Computed values

- Ba2MoO3F4 [Cc]: DFT-r2SCAN elastic constant (C46) 2.7 GPa
- spinel Y2CdSe4: r²SCAN+rVV10 elastic constant (C11) 75.7 GPa, elastic constant (C12) 52.0 GPa, elastic constant (C44) 25.4 GPa
- YZr3Fe8 [R3m]: DFT-r2SCAN elastic constant (C11) 232 GPa, elastic constant (C12) 75.5 GPa, elastic constant (C13) 68.8 GPa, elastic constant (C33) 237 GPa, elastic constant (C44) 71.3 GPa, elastic constant (C14) -9.3 GPa
- Sc3GaTe2 [C2/m]: DFT-r2SCAN elastic constant (C44) 49.5 GPa, elastic constant (C55) 48.8 GPa, elastic constant (C66) 37.0 GPa, elastic constant (C15) -14.5 GPa, elastic constant (C25) 15.5 GPa, elastic constant (C35) -0.3 GPa
- CsGdMnO3 [Cmcm]: r²SCAN+U (remark: elastically unstable) elastic constant (C11) 135 GPa, elastic constant (C12) 18.0 GPa, elastic constant (C13) 34.5 GPa, elastic constant (C22) 41.1 GPa, elastic constant (C23) 27.3 GPa, elastic constant (C33) 145 GPa
- K2NaH2IO6·4H2O [P-1]: r²SCAN+rVV10 elastic constant (C11) 39.6 GPa, elastic constant (C12) 34.1 GPa, elastic constant (C13) 18.9 GPa, elastic constant (C22) 57.5 GPa, elastic constant (C23) 27.6 GPa, elastic constant (C33) 70.7 GPa
- TbCu4In [F-43m]: DFT-r2SCAN elastic constant (C11) 178 GPa, elastic constant (C12) 85.6 GPa, elastic constant (C44) 66.0 GPa
- Mg8Al3 [P-1]: DFT-r2SCAN elastic constant (C44) 20.4 GPa, elastic constant (C55) 22.6 GPa, elastic constant (C66) 20.7 GPa, elastic constant (C14) 1.2 GPa, elastic constant (C15) 3.8 GPa, elastic constant (C16) 1.0 GPa
- NiRh5Se8 [F-43m]: DFT-r2SCAN (remark: elastically unstable) elastic constant (C11) 114 GPa, elastic constant (C12) 116 GPa, elastic constant (C44) 32.3 GPa
- Cs2PdI2Br4 [I4/mmm]: r²SCAN+rVV10 elastic constant (C11) 25.7 GPa, elastic constant (C12) 20.7 GPa, elastic constant (C13) 5.7 GPa, elastic constant (C33) 50.9 GPa, elastic constant (C44) 5.6 GPa, elastic constant (C66) 18.8 GPa
- Al2Si2O5(OH)4 [Cc]: r²SCAN+rVV10 elastic constant (C11) 149 GPa, elastic constant (C12) 36.2 GPa, elastic constant (C13) 11.9 GPa, elastic constant (C22) 161 GPa, elastic constant (C23) 19.4 GPa, elastic constant (C33) 103 GPa
- Sc2AgC [R-3m]: DFT-r2SCAN elastic constant (C11) 168 GPa, elastic constant (C12) 44.6 GPa, elastic constant (C13) 69.2 GPa, elastic constant (C33) 101 GPa, elastic constant (C44) 36.8 GPa, elastic constant (C14) 17.6 GPa
- La2ScGa2 [C2/m]: DFT-r2SCAN elastic constant (C44) 38.1 GPa, elastic constant (C55) 23.9 GPa, elastic constant (C66) 40.4 GPa, elastic constant (C15) -7.8 GPa, elastic constant (C25) 2.1 GPa, elastic constant (C35) -2.9 GPa
- Na2ZnSi3O8 [P21]: DFT-r2SCAN elastic constant (C11) 100 GPa, elastic constant (C12) 38.0 GPa, elastic constant (C13) 39.1 GPa, elastic constant (C22) 104 GPa, elastic constant (C23) 13.2 GPa, elastic constant (C33) 87.4 GPa
- SrBiO(BO3) [P21/c]: DFT-r2SCAN elastic constant (C44) 33.0 GPa, elastic constant (C55) 43.9 GPa, elastic constant (C66) 37.7 GPa, elastic constant (C15) 3.6 GPa, elastic constant (C25) -4.4 GPa, elastic constant (C35) 4.5 GPa
- La4AgIn [P21/m]: DFT-r2SCAN elastic constant (C11) 64.4 GPa, elastic constant (C12) 26.6 GPa, elastic constant (C13) 32.3 GPa, elastic constant (C22) 56.2 GPa, elastic constant (C23) 28.4 GPa, elastic constant (C33) 65.9 GPa